Computed values

compound & symmetry & functional & ratio of POP to total scattering rate for holes in the pristine crystal at T = 600 K [%] & p-type power factor anisotropy at 600 K (AMSET, best-axis peak over worst-axis value at the same doping) & AMSET best-axis power factor S²σ at optimal hole doping at 600 K [μW/(cm K²)] & hole conductivity σ$_p$ from AMSET (10¹⁹ holes/cm³, 600 K) [S/cm] & AMSET-calculated mobility at 600 K for a hole concentration of 10¹⁹ cm⁻³ [cm2/V·s] \\
\hline
β-silver gallium oxide & - & AMSET without the carriers' screening of phonons (r2SCAN's bands fitted to HSE06's, with spin-orbit coupling) & 71 & 2.8 & 2.1 & 0.00 & 0.0 \\
Ni3 O8 Zn2 & C2/m & AMSET without the carriers' screening of phonons (r2SCAN's bands fitted to HSE06's, with spin-orbit coupling) & 93 & 3.1 & 12.2 & 2 & 1 \\
beta-cadmium diphosphide & - & AMSET without the carriers' screening of phonons (r2SCAN's bands fitted to HSE06's, with spin-orbit coupling) & 91 & 2.1 & 30.5 & 20 & 13 \\
chalcopyrite MgSnAs2 & I-42d & AMSET without the carriers' screening of phonons (r2SCAN's bands fitted to HSE06's, with spin-orbit coupling) & 91 & 1.0 & 23.6 & 51 & 32 \\
Cd2 S4 Si1 & I$\bar{4}$2m & AMSET without the carriers' screening of phonons (r2SCAN's bands fitted to HSE06's, with spin-orbit coupling) & 97 & 1.2 & 3.5 & 6 & 4 \\
Ba2 Sb2 Zn1 & Ibam & AMSET without the carriers' screening of phonons (r2SCAN's bands fitted to HSE06's, with spin-orbit coupling) & 98 & 9.5 & 18.5 & 31 & 19 \\
β-InSe & P63/mmc & AMSET without the carriers' screening of phonons (r2SCAN's bands fitted to HSE06's, with spin-orbit coupling) & 90 & 4.7 & 16.8 & 47 & 30 \\
O1 Te1 Zr1 & P4/nmm & AMSET without the carriers' screening of phonons (r2SCAN's bands fitted to HSE06's, with spin-orbit coupling) & 89 & 2.4 & 23.1 & 43 & 27 \\
ordered ZnTe$_{0.5}$S$_{0.5}$ & Cm & AMSET without the carriers' screening of phonons (r2SCAN's bands fitted to HSE06's, with spin-orbit coupling) & 90 & 53.7 & 31.7 & 29 & 18 \\
Cd1 Ge2 O5 & P$\bar{1}$ & AMSET without the carriers' screening of phonons (r2SCAN's bands fitted to HSE06's, with spin-orbit coupling) & 94 & 1.9 & 1.5 & 0.00 & 0.0 \\
wurtzite indium phosphide & P6$_3$mc & AMSET without the carriers' screening of phonons (r2SCAN's bands fitted to HSE06's, with spin-orbit coupling) & 94 & 1.1 & 26.9 & 45 & 28 \\
ordered LiIn$_{0.5}$Al$_{0.5}$Te$_2$ & I$\bar{4}$ & AMSET without the carriers' screening of phonons (r2SCAN's bands fitted to HSE06's, with spin-orbit coupling) & 93 & 1.1 & 10.7 & 20 & 13 \\